Calculated properties

| Compound | Symmetry | Theory | Unscreened free-electron (Drude) plasma energy [eV] | Minimum principal-axis bare plasma energy ħω_p,min [eV] | −ε_1/ε_2 at 633 nm | Percentage of solar radiation absorbed by an opaque slab [%] | Visible transmittance T_vis at a film thickness of 10 nm [%] | ⟨ε_2^inter⟩ (800–2500 nm) |
|---|---|---|---|---|---|---|---|---|
| Ag5Zn | No. 189 | r2SCAN | 8.35 | 8.11 | 4.5 | 11 | 42 | 26 |